Computed values

Within PET-OMat-S (machine-learned potential), intermetallic BaSn [Cmcm] is found to have a formation energy of -0.71 eV per atom.
Experimentally, SnO2 (rutile, P42/mnm) has a formation enthalpy of -138.8 kcal/mol. SnO2 (tin(IV) oxide) [P3121] was studied in SevenNet-0 (machine-learned potential), where its formation energy equals -1.37 eV per atom.
Within LAK, In3P2As [Cm] (remark: doubtful: it includes the strain energy of another functional's geometry) is found to have a formation energy of -0.43 eV per atom.
Within PBE+D3(BJ), a sheet of Bi4S3Te3 [C2/m] (1 layer) is found to have a formation energy of -0.23 eV per atom.
HfTiN (hafnium titanium nitride) [Cmmm] was studied in r2SCAN meta-GGA (remark: doubtful: it includes the strain energy of another functional's geometry), where its formation energy equals -1.39 eV per atom.
Within PET-MAD-S 1.6 (machine-learned potential), Cs2CdHgBr6 (cesium cadmium mercury bromide) [P-3m1] is found to have a formation energy of -1.46 eV per atom.
LiGaTe2 (lithium gallium ditelluride) [R3m] was studied in PET-OMat-S (machine-learned potential), where its formation energy equals -0.56 eV per atom.
B4Al4P6SbAs [Imm2] was studied in SCAN (remark: doubtful: it includes the strain energy of another functional's geometry), where its formation energy equals -0.18 eV per atom.
A 2D form of Hf4Zr2Se7S5 was studied in RPBE (remark: doubtful: it includes the strain energy of another functional's geometry), where its formation energy equals -1.39 eV per atom.
YZnSiN3 [Cc] was studied in PET-OMat-S (machine-learned potential), where its formation energy equals -1.08 eV per atom.
Be2ZnCdO4 (beryllium zinc cadmium oxide) [Pm] was studied in MACE-MPA-0 (machine-learned potential), where its formation energy equals -1.95 eV per atom.
NbW3C4 (niobium tungsten carbide) [Pm-3m] was studied in PET-MAD-S 1.6 (machine-learned potential), where its formation energy equals 0.02 eV per atom.
ordered Al0.5Ga1.5O3 [R3] was studied in DFT (PBE), where its formation energy equals -2.11 eV per atom.
Within DFT (PBE), Cs5Sr2Bi2Sb (cesium strontium bismuth antimonide) [I4mm] is found to have a formation energy of -0.55 eV per atom.
A 2D form of BP (boron monophosphide) [P63/mmc] (1 monolayer) was studied in DFT-LDA, where its formation energy equals 0.07 eV per atom.
MnBi2Te4 (manganese bismuth telluride) [R-3m] was studied in PBE+D3(BJ), where its formation energy equals -0.21 eV per atom.
W2Co2CSe [Pmn21] was studied in DFT (PBEsol), where its formation energy equals 0.27 eV per atom.
A 2D form of BAs (boron monoarsenide) [P63/mmc] (1 monolayer) was studied in rev-vdW-DF2, where its formation energy equals 0.51 eV per atom.
Within DFT-LDA, intermetallic Ni2Al5 [R-3m] is found to have a formation energy of -0.28 eV per atom.
Within r2SCAN meta-GGA, TaNbO5 (tantalum niobium oxide) [Pmc21] is found to have a formation energy of -3.00 eV per atom.
Within MACE-MPA-0+D3(BJ) (machine-learned potential), NaLaHfZrO6 [I-4] is found to have a formation energy of -3.42 eV per atom.
Within MS2, Si4GeC [Pm] (remark: doubtful: it includes the strain energy of another functional's geometry) is found to have a formation energy of 0.48 eV per atom.
ordered Al1.5Ga0.5O3 [Cm] was studied in DFT-LDA, where its formation energy equals -3.04 eV per atom.
Within DFT (PBE), ZnSiS3 [Cc] (remark: doubtful: it includes the strain energy of another functional's geometry) is found to have a formation energy of -0.63 eV per atom.
Within MACE-MPA-0 (machine-learned potential), NiAg3Al6 [P-3m1] is found to have a formation energy of -0.10 eV per atom.
Within PET-MAD-S 1.6 (machine-learned potential), intermetallic ScPdZn [Cmcm] is found to have a formation energy of -0.75 eV per atom.
A sheet of BiSbSe2Te [C2/m] (1 layer) was studied in PBE+D3(BJ), where its formation energy equals -0.18 eV per atom.
Within DFT (PBEsol), ZrSiTe [P4/nmm] is found to have a formation energy of -0.88 eV per atom.
Within DFT (PBEsol), Cd4ZnSe5 [Cm] is found to have a formation energy of -0.58 eV per atom.
Within DFT (PBEsol), ordered Ba0.5Ca0.5 [Pm-3m] is found to have a formation energy of 0.03 eV per atom.
Within DFT (PBEsol), LaYGa2O6 (lanthanum yttrium gallium oxide) [I-42m] is found to have a formation energy of -2.77 eV per atom.
Within PET-OMat-S (machine-learned potential), a 2D form of BiVP2Br2 [Pm] (1 monolayer) (remark: doubtful: it includes the strain energy of another functional's geometry) is found to have a formation energy of -0.23 eV per atom.